First-principles data

We ran RPBE//rev-vdW-DF2 on the reaction Ta(N(CH3)2)5* + H* → Ta(N(CH3)2)4* + HN(CH3)2* on N-terminated ε-TaN(10-11) (remark: this method puts whole depositions too far uphill) and found that its reaction energy with each species adsorbed separately is -2.10 eV.
We ran harmonic transition-state theory on r2SCAN+rVV10//rev-vdW-DF2 on the elementary step CH₂* → CH* + H* on the Si-terminated (10-12) surface of TaSi₂ at a preadsorbed Si coverage of 15.7 nm⁻² (1.53 nm² cell) (remark: the same calculation in rev-vdW-DF2 missed its lab check on clean surfaces' barriers; the layer has a lower arrangement that the search missed; the barrier may be too high, as the path starts above the reactants' lowest state; the surface itself rearranges; the layer is metastable; only an estimate, as no saddle converged) and found that its log10 of the forward rate coefficient in s⁻¹ at 200 °C is -5.3, its log10 of the forward rate coefficient in s⁻¹ at 300 °C is -2.1 and its log10 of the forward rate coefficient in s⁻¹ at 400 °C is 0.2.